Computed values

Task: estimate the r2SCAN with spin-orbit coupling result for Y4Ir3Ge (Amm2).
Answer: mean spin-splitting energy ⟨ΔE⟩ at EF (r²SCAN) 76 meV